Computed values

hybrid DFT (HSE06) predicts that rhombohedral Pd2NiGe4 [R-3m] (keeping the Pd2NiSn4 lattice) has a calculated bandgap energy of 0.00 eV. DFT-PBEsol predicts that tetragonal Ce2HfN2S2 [I4/mmm] has an electronic density of states near the Fermi level (within about 0.2 eV) of 1.910 states/eV per atom, a spin polarisation near the Fermi level of 90.01 % and a maximum site-projected spin moment of 0.875 μB.